Task: estimate the ωB97M-V/SMD//B3LYP-D4 with no outer waters result for the [LaF6]³⁻ anion in water (octahedral, spin multiplicity 1).
Answer: Wiberg bond order of the La–F bond 0.42